{"formula": "clean Ag(100) surface after uptake of 12.0 Cl atoms/nm²", "case": "1.33 nm² cell", "xc": "r²SCAN+rVV10", "remark": "a rebuilt layer, which a real surface needn't reach; from a provisional projection", "mean Cl-Ag ICOHP (added Cl bonded to 4 Ag) [eV]": -0.94, "mean Cl-Ag bond order ICOBI (added Cl bonded to 4 Ag)": 0.16}